DFT results

At the r2SCAN level, cubic Ba3Zn5In2O11 in F-43m shows a high-frequency dielectric constant ε_∞ of 4.15, an ε_0 − ε_∞ of 10.5, a refractive index n of 2.04, a birefringence Δn of 0.000, a reflectance R (hν < E_g) of 0.117 and an electronic polarizability volume of 36.4 Å³ per formula unit.